At the the RPA on formation and cohesion (on PBEsol's orbitals) level, B1 N1 [P63/mmc] shows a formation energy by the RPA of -1.26 eV per atom and a cohesive energy by the RPA of 6.42 eV per atom. When it is measured, the formation enthalpy is -252.5 kJ/mol (hexagonal, 298 K) and the cohesive energy is 6.6 eV per atom (hexagonal).
According to DFT (r2SCAN), B6 Nb1 Ta2 [P6/mmm] has a bulk modulus of 310 GPa.
At the DFT-PBE level, ScNbNi2Sn2 [I-42d] shows a volume of 19 Å³ per atom.
According to hybrid DFT (HSE06), LiInSn2 [P212121] has a calculated band gap of 0.7 eV.
At the PBEsol+U+V level, MoIBr2 [Cmcm] (element: Mo) shows a mean U by linear response of 3.53 eV, a mean V to the ligands by linear response of 0.14 eV and a d share of the valence-band top by PBEsol+U+V of 13 %.
According to r2SCAN+rVV10, Li2SeCl6 [P42/mnm] has a volume of 21 Å³ per atom.
At the DFT (r2SCAN) level, Co3 Fe3 Pt2 [P-6m2] shows a formation energy of -0.1 eV per atom.
At the DFT (r2SCAN) level, As2 Nb1 O8 Rb1 [C2/m] shows a calculated band gap of 3.0 eV.
At the DFT (r2SCAN) level, Li3 Ni2 Sc3 Sn3 [I-4m2] shows a density of 5.57 g/cm³, a cohesive energy of 3.80 eV/atom and a states at Fermi level of 0.15 per eV per atom.
According to DFT-PBE, Pd1 Pt1 Zn1 [Pnma] has a shear modulus of 41.8 GPa and a Young's modulus of 116 GPa.
According to DFT (r2SCAN), Co1 Fe1 Ni1 [Imm2] has a volume of 11 Å³ per atom.
According to DFT (r2SCAN), Mn1 Na1 S2 [C2/m] has a volume of 19 Å³ per atom.